Crystal  Symmetry  Theory  Result
TaCoSi  Pnma, orthorhombic  DFT (r2SCAN)  shear modulus 150 GPa; Young's modulus 377 GPa
F-43m ZnSe(110) on I-42d CuGaSe2(110)  -  r2SCAN+rVV10  work of separation 1.07 J/m²; shortest distance across 2.38 Å; interface dipole -0.155 eV
film of fcc Au(111) on trigonal SrMg2Sb2(0001)  -  r2SCAN+rVV10  shortest distance across 2.58 Å; interface dipole 1.81 eV
hexagonal GaS(0001)/trigonal La2O3(0001) junction  -  r2SCAN+rVV10 with HSE06 band edges  valence offset (film less substrate) 0.306 eV; conduction offset (film less substrate) -2.69 eV